Within r²SCAN, Al at the Σ9 (221)[1-10] symmetric tilt grain boundary in fcc Ir (substituting for Ir, 2.25 solute atoms per nm²) is found to have a min. Al-Ir interatomic distance, d_min of 2.61 Å, a Bader charge on the aluminum solute of 2.32 e and an extra boundary-normal displacement of the grains compared with the clean boundary (positive = expansion) of -0.02 Å.